Simulation summary

r2SCAN gives the (010) surface of BaPd2Al5 (space group Immm) (11.0 Å film) a mean distance to the nearest neighbour of 2.601 Å, a distance between the film's outermost nuclei of 9.722 Å and a shortest distance between two atoms of 2.350 Å.
HSE06 gives the (001) face of monoclinic Ni$_{3}$Bi$_{2}$Te$_{2}$ (space group C2/m) (11.5 Å thick film) a work function of 4.42 eV.
HISS predicts that rhombohedral ordered CdSe$_{0.125}$Te$_{0.875}$ (space group R3m) has a calculated widest gap near the Fermi level of 1.646 eV and a calculated gap between filled and empty levels of 1.646 eV.
BEEF-vdW predicts that In substituting for Ga (4-fold site) in Sr2Zn4Ga3Ge (space group C222) (1 in 9) has a density of states within about 0.4 eV of the Fermi level of 0.360 states/eV per atom.
r2SCAN predicts that a Ga$_{Pd}$[0] center (13-fold site) in rhombohedral ordered PdGa$_{0.25}$Al$_{0.75}$ (space group R3) (calculated in a cell of 32 atoms) has a density of states within about 0.4 eV of the Fermi level of 0.169 states/eV per atom.
HSE06 gives a Cr$_{Nb}$ center in trigonal ZrNbTe$_{4}$ (space group P$\bar{3}$m1) (1 of 4 replaced) (remark: doubtful: it includes the strain energy of another functional's geometry) a substitution energy of 0.01 eV.
PET-OMat-S (machine-learned potential) gives the (100) surface of LaNi2GeN (space group Cmcm) (7.3 Å film) a surface energy of 1.34 J/m2.
r2SCAN gives rhombohedral BaVF$_{6}$ (space group R$\bar{3}$m) a largest spin moment on one atom of 0.840 μB.
vdW-DF-C09 gives the (100) face of tetragonal SrInP (space group P4/nmm) (10.7 Å thick film) a density of states within about 0.2 eV of the Fermi level of 0.384 states/eV per atom.
r2SCAN gives Zr substituting for W (12-fold site) in W (space group Pm-3n) (1 in 32) a density of states within about 0.4 eV of the Fermi level of 0.443 states/eV per atom.
HSE06 gives the (100) face of tetragonal ScV$_{2}$ (space group I4/mmm) (7.9 Å thick film) a work function of 3.21 eV.
r2SCAN predicts that the (11-20) surface of Sr6Rh2Ag (space group P-31m) (14.7 Å film) has a mean distance to the nearest neighbour of 2.910 Å, a distance between the film's outermost nuclei of 13.34 Å and a shortest distance between two atoms of 2.729 Å.
GFN1-xTB (tight binding) predicts that monoclinic Al$_{3}$AsP$_{2}$ (space group Cc) has a volume of 21.4 Å³/atom.
r2SCAN predicts that the (11$\bar{2}$0) face of rhombohedral CoNiCu$_{3}$ (space group R3m) (6.2 Å thick film) has a net magnetic moment of 0.51 μB/atom.
PBEsol predicts that the (110) surface of PdTl2F6 (space group Fm-3m) (9.0 Å film) has an electron affinity of 5.61 eV.
r2SCAN predicts that orthorhombic Ba$_{2}$Cu$_{3}$O$_{5}$ (space group Cmmm) has a formation energy of -1.63 eV/atom.
r2SCAN predicts that tetragonal Ga$_{2}$Sn$_{4}$BiAs (space group I$\bar{4}$) has a bulk modulus of 46 GPa.
rev-vdW-DF2 predicts that an atomically thin sheet of trigonal InSiTe$_{3}$ (space group P$\bar{3}$1m) (1L) has a calculated band gap of 0.80 eV.
r2SCAN gives the (100) face of monoclinic RbSiH$_{3}$ (space group P2$_{1}$/m) (13.8 Å thick film) a distance between the film's outermost nuclei of 12.92 Å and a shortest distance between two atoms of 1.529 Å.
PBEsol gives orthorhombic YbNiGa (space group Pnma) a formation energy of -0.56 eV/atom.
PBEsol predicts that the (001) face of orthorhombic Pd$_{8}$AuSn$_{2}$ (space group Immm) (17.9 Å thick film) has a density of states within about 0.2 eV of the Fermi level of 0.483 states/eV per atom.
r2SCAN predicts that a Cl$_{O}$ center in trigonal BaTaRhO$_{6}$ (space group P312) (x_Cl = 16.7%) has a net spin moment of the cell of 1 μB and a largest spin moment on one atom of 0.545 μB.
PBEsol gives monoclinic Ba$_{2}$Sr$_{6}$Ca (space group C2/m) a volume of 52.2 Å³/atom.
PBEsol gives hexagonal Ta$_{2}$CN (space group P$\bar{6}$m2) a formation energy of -0.85 eV/atom.
HSEsol gives the (010) face of orthorhombic MnNi$_{5}$ (space group Cmmm) (15.7 Å thick film) a net magnetic moment of 1.30 μB/atom.
WC predicts that Cu substituting for Rh in Mg2RhAu (space group Fm-3m) (1 in 8) has a density of states within about 0.4 eV of the Fermi level of 0.402 states/eV per atom.
HSE06 predicts that the (11$\bar{2}$0) face of trigonal La$_{3}$BiS$_{2}$ (space group P$\bar{3}$m1) (6.4 Å thick film) has a density of states within about 0.2 eV of the Fermi level of 0.345 states/eV per atom.
SG4 gives an atomically thin sheet of monoclinic ZrSeTe (space group Cm) (1L) a density of states within about 0.2 eV of the Fermi level of 0.220 states/eV per atom.
SevenNet-0 (machine-learned potential) predicts that a v$_{V}$[0] center in tetragonal VRh$_{2}$Ga (space group I4/mmm) (32-atom host supercell, chemical potentials taken from the elemental phases) has a formation energy of 0.94 eV.
PET-MAD-S 1.6 (machine-learned potential) gives monoclinic ordered PbS$_{0.2}$Se$_{0.4}$Te$_{0.4}$ (space group C2/m) a formation energy of -0.61 eV/atom.
PBEsol gives a V$_{Sb}$[0] center in trigonal La$_{6}$RhSb$_{2}$ (space group P31m) (calculated in a cell of 27 atoms) a density of states within about 0.4 eV of the Fermi level of 1.203 states/eV per atom.
r2SCAN0 gives orthorhombic RbKZnGe (space group Amm2) a volume of 32.9 Å³/atom.